Simulation summary

Formula; Symmetry; Case; Method; Remark; Hf 4f binding energy shift relative to defect-free bulk in the initial-state approximation (single atom 1.8 Å from the defect centre) [eV]; Hf 4f binding energy shift relative to defect-free bulk in the initial-state approximation (single atom 2.5 Å from the defect centre) [eV]; Hafnium 4f initial-state core-level shift (CLS) in binding energy with respect to the pristine crystal, for the one atom with the lower value among 2 inequivalent types 2.6 Å from the center of the defect [eV]; Hf 4f BE shift vs. defect-free bulk in the initial-state approximation (single atom 2.6 Å from the defect centre, higher-valued of 2 environments at this distance) [eV]; Hf 4f binding energy shift relative to defect-free bulk in the initial-state approximation (single atom 3.6 Å from the defect centre) [eV]; Hf 4f binding energy shift relative to defect-free bulk in the initial-state approximation (single atom 4.2 Å from the defect centre) [eV]
monoclinic HfO2; P21/c; S on O's site next to a vacancy of O, charge -2, on the O site with 3 Hf at 2.04 to 2.14 Å; r²SCAN; "such values missed their lab check, which had only other elements; the frozen core may make Hf's shifts 10 to 20% too large"; -0.89; -0.81; -0.94; -0.47; -0.75; -0.57